Computed values

DFT-PBEsol run on Y₃CeS₆ (P2₁/m) finished: shortest distance between two atoms = 2.642 Å
revPBE0 run on YPSe4 (P-1), S substituting for Se (site 1 of 4), 1 in 16 finished: calculated widest gap near the Fermi level = 2.826 eV, calculated gap between filled and empty levels = 2.826 eV
v2-sregTM run on Al₂Au₂Sr (I4/mmm), (100) facet, 8.6 Å film finished: density of states within about 0.2 eV of the Fermi level = 0.622 states/eV per atom
DFT-HSE06 run on ZrGeO4 (C2/c), Cu substituting for Zr, 1 in 4 finished: calculated widest gap near the Fermi level = 3.489 eV, calculated gap between filled and empty levels = 0.000 eV, net spin moment of the cell = 3 μB, largest spin moment on one atom = 1.000 μB
vdW-DF-cx run on Ni₃PdGeSi (P3m1), (112̄0) facet, 7.9 Å film finished: density of states within about 0.2 eV of the Fermi level = 0.624 states/eV per atom
DFT (LDA) run on ordered In₀.₅Ga₀.₅S₀.₅Se₀.₅ (Pmn2₁), (100) facet, 11.7 Å film finished: ionization potential = 5.95 eV
MS1 run on In₃Y₉O₂ (P3̄m1) finished: density of states within about 0.4 eV of the Fermi level = 0.787 states/eV per atom
DFT-HSE06 run on Cu2InAlSSe3 (P1), P substituting for S, 1 in 4 finished: calculated widest gap near the Fermi level = 1.298 eV, calculated gap between filled and empty levels = 0.000 eV
DFT-PBEsol run on Zr2N2S (P-3m1), (11-20) surface, 5.4 Å film finished: calculated smallest direct gap = 0.795 eV
DFT-r2SCAN run on NiIr₂ (I4/mmm), (110) facet, 9.5 Å film finished: calculated band gap = 0.00 eV
r2SCAN+rVV10 run on Al₆Ir₅ (Immm), (001) facet, 12.7 Å film finished: calculated band gap = 0.00 eV
DFT-r2SCAN run on AlPd₂Ba (Pmmn), (100) facet, 8.6 Å film finished: work function = 3.01 eV
DFT-PBEsol run on Mo2AsS2 (P21/m), (010) surface, 6.3 Å film finished: density of states within about 0.2 eV of the Fermi level = 0.536 states/eV per atom
DFT-PBEsol run on copper mercury iodide (P4̄2m), neutral Hg-on-I antisite (Hg_I), 28-atom cell, from the pure elements finished: formation energy = 1.70 eV
DFT-HSE06 run on AlGaBa (P4/nmm), neutral Ga-on-Al antisite (Ga_Al), 24-atom cell, from the pure elements (remark: doubtful: it includes the strain energy of another functional's geometry) finished: formation energy = -0.12 eV
HSE12 run on B2NP (Pmc21), (110) surface, 10.0 Å film (remark: doubtful: it includes the strain energy of another functional's geometry) finished: surface energy = 0.49 J/m²